First-principles data

ωB97X-D3(BJ) predicts that the gas-phase oxidative addition Ru(CO)4 + PH3 → RuH(PH2)(CO)4 has a Hirshfeld (stockholder) charge of ruthenium in the product of 0.20 e.
ωB97X-D3(BJ) gives the gas-phase insertion Ru(CH3)Cp(CO)2 + SiCl2 → Ru(SiCl2CH3)Cp(CO)2 a Hirshfeld (stockholder) charge of ruthenium in the product of 0.25 e and a Hirshfeld (stockholder) charge of silicon in the product of 0.20 e.